1. O3 on Ge(100)-(2×1) with each dimer atom capped by a single Cl, coverage 0.78 per nm², intact: ωB97M-V//r²SCAN+rVV10 (remark: not checked against measurements; distant slab atoms move, so it may depend on the cell's size; at best metastable, as a reacted form is lower in r2SCAN+rVV10; a bond of the surface opens) adsorption energy (negative if bound) -1.94 eV
2. amorphous InGaZnO4, O atom (bonded to 1 In, 2 Ga and 1 Zn; 2.90 Å from the defect) at an O vacancy holding one H (charge +1; as H on metal; the missing O was bonded to 2 Ga and 1 Zn; nearest metals Ga at 1.8 Å, Zn at 1.8 Å, Ga at 2.9 Å, Zn at 3.8 Å and Ga at 3.9 Å): DFT (r2SCAN) (remark: not checked against measurements; a learned potential made the glass; without the cell's charged background, about 0.2 eV higher per unit of positive charge; with the core hole its sign may differ) initial-state O 1s binding-energy shift (relative to its element's mean in the defect-free film) 0.69 eV, initial-state O 1s binding-energy shift (relative to the same atom without the defect) 0.36 eV
3. β-silicon nitride, Re_Si: r²SCAN with HSE06 band edges (remark: such peaks were too low in GaN) emission peak if radiative (electron capture at charge +1) 2.86 eV
4. amorphous In-Ga-Zn oxide (In:Ga:Zn = 3:1:2), H atom (of a hydroxyl; nearest O at 0.975 and 2.06 Å; its O has Ga at 1.94 Å (which has 5 O), In at 2.26 Å (7 O)) at interstitial H (charge -1; as a hydroxyl; nearest metals Ga at 2.4 Å, In at 2.6 Å, Zn at 2.7 Å, In at 2.7 Å and In at 2.9 Å): HSE06 on r²SCAN geometries (remark: such values missed their lab check, which had only other elements; a learned potential made the glass; metals trap two of the electrons, and in HSE06 such forms are almost never as stable as charge +1; includes a lasting rearrangement of the glass) quadrupole coupling C_Q of ²H 0.265 MHz, field-gradient asymmetry η 0.07
5. alpha-quartz silica, C_Si–Ga_Si pair, charge 0, spin 1/2, about C1 symmetry: hybrid DFT (HSE06) net spin on all the C atoms 0.00 electrons, net spin on all the Ga atoms 0.00 electrons, net spin on all the O atoms 1.00 electrons, net spin on all the Si atoms 0.00 electrons
6. single Rh adatom on a pseudomorphic Cu overlayer two atomic layers thick on Rh(111): RPBE (remark: not checked against measurements; the program warned about an electronic state; the added element's arrangement is assumed) barrier for exchange with a surface atom 0.485 eV
7. H-transfer step from adsorbed Ir(CH2CHCH2)3 to the Ir(211) surface, Ir(CH2CHCH2)3* → Ir(CH2CHCH2)2(CH2CHCH)* + H*: harmonic transition-state theory on RPBE//rev-vdW-DF2 log10 of the forward rate constant in s⁻¹ (200 °C) 12.4, log10 of the forward rate constant in s⁻¹ (300 °C) 12.5, log10 of the forward rate constant in s⁻¹ (400 °C) 12.7, log10 of the backward rate constant in s⁻¹ (300 °C, per site at unit coverages) 5.9, log10 of the reaction probability per collision from the gas (300 °C) 0.0
8. an isolated pair of neutral As and Pb atoms, lowest electronic state found, relative to the separate atoms: scalar-relativistic CCSD(T) (remark: not checked against measurements; less sure, as one determinant describes the pair poorly) interaction energy (0.7 Å apart) 998.8 eV